r2SCAN+rVV10 predicts that tetragonal BaNiBiAs (space group P4/nmm) has a resistivity–mean free path product along the worst axis of 114 ×10⁻¹⁶ Ω m².

r²SCAN gives tetragonal TaNi9In2 (space group P4/mmm) a resistivity–mean free path product along the worst axis of 29.8 ×10⁻¹⁶ Ω m² and a spin polarization of the current of 13 %.

r²SCAN predicts that orthorhombic SmIrSb (space group Pnma) has a resistivity–mean free path product along the worst axis of 35.0 ×10⁻¹⁶ Ω m².

r²SCAN predicts that tetragonal BaZn2GaSi (space group I4mm) has a resistivity–mean free path product along the worst axis of 22.6 ×10⁻¹⁶ Ω m².

r²SCAN predicts that orthorhombic Ba2AgSi3 (space group Fmmm) has a resistivity–mean free path product along the worst axis of 198 ×10⁻¹⁶ Ω m².

r²SCAN predicts that hexagonal BaPd2Ga (space group P6_3/mmc) has a resistivity–mean free path product along the worst axis of 74.0 ×10⁻¹⁶ Ω m².

r²SCAN predicts that tetragonal La2MgZn4Si3 (space group P-4m2) has a resistivity–mean free path product along the worst axis of 46.9 ×10⁻¹⁶ Ω m².

r2SCAN+rVV10 predicts that Ba4AgAuI2 (space group P2/m) has a resistivity–mean free path product along the worst axis of 549 ×10⁻¹⁶ Ω m².

r²SCAN gives AgCoSe4 (space group P2/m) a resistivity–mean free path product along the worst axis of 239 ×10⁻¹⁶ Ω m².

r²SCAN predicts that orthorhombic Y3Cu5 (space group Cmcm) has a resistivity–mean free path product along the worst axis of 29.0 ×10⁻¹⁶ Ω m².

r²SCAN gives rhombohedral Ir2AuSi4 (space group R-3m) a resistivity–mean free path product along the worst axis of 25.1 ×10⁻¹⁶ Ω m².

r²SCAN gives orthorhombic Cu3Ag (space group Pmma) a resistivity–mean free path product along the worst axis of 8.29 ×10⁻¹⁶ Ω m².

r²SCAN predicts that orthorhombic EuAg2 (space group Imma) has a resistivity–mean free path product along the worst axis of 24.2 ×10⁻¹⁶ Ω m² and a spin polarization of the current of -8 %.

r²SCAN gives orthorhombic TiV2Pt (space group Ama2) a resistivity–mean free path product along the worst axis of 25.1 ×10⁻¹⁶ Ω m².

r²SCAN predicts that orthorhombic BaZnSn4 (space group Cmcm) has a resistivity–mean free path product along the worst axis of 69.9 ×10⁻¹⁶ Ω m².

r²SCAN predicts that tetragonal ordered BaIn0.5Al3.5 (space group P-4m2) has a resistivity–mean free path product along the worst axis of 90.0 ×10⁻¹⁶ Ω m².